DFT results

With r2SCAN+rVV10, we obtain for La2Rh3Bi (R-3m) a volume of 20.8 Å^3/atom. Calculations on LaIrP (P213) with r2SCAN meta-GGA yield a volume of 20.9 Å^3/atom.